formula, symmetry, system, theory, remark, result
Re3P, I-42m, -, PBEsol, -, average DOS within approximately ±0.4 eV of the Fermi level 0.607 states/eV per atom
CuLiPO4, R-3, -, PBE, not the ground state; doubtful, average DOS within approximately ±0.4 eV of the Fermi level 0.418 states/eV per atom
hafnium dodecaboride, Fm-3m, -, rSCAN, -, average DOS within approximately ±0.4 eV of the Fermi level 0.092 states/eV per atom
Mo2Ta2GeSi7, Imm2, -, AM05, -, average DOS within approximately ±0.4 eV of the Fermi level 0.281 states/eV per atom
Os4LaSb12, Im-3, -, r²SCAN, doubtful, average DOS within approximately ±0.4 eV of the Fermi level 0.314 states/eV per atom
Ta2La3N3O4, I-4m2, [110] axis strained uniaxially by -1.5%, PBEsol, -, average DOS within approximately ±0.4 eV of the Fermi level 0.257 states/eV per atom; energy difference ΔE with respect to the unstrained lattice 1.959 meV/atom; uniaxial stress (tension positive) -2.937 GPa
TiMoHf, Pnma, under an applied pressure of 10 GPa, r2SCAN+D3(BJ), -, average DOS within approximately ±0.4 eV of the Fermi level 0.861 states/eV per atom
TaSi2C3, P3m1, -, LDA, doubtful, average DOS within approximately ±0.4 eV of the Fermi level 0.213 states/eV per atom